At the r2SCAN+rVV10 level, a substrate-free ZrO2 film 6 cation layers thick, cut parallel to the (-111) plane of the monoclinic P21/c crystal (bare, defects per 44 Å²: 2 Sm on Zr and 1 V_O, dopant position: cation layer 2 (surface = 1)) (remark: this method missed its lab check; includes a move of the O vacancy to the surface) shows an energy of segregation from the centre of the film (negative if favourable) of -0.529 eV per Sm.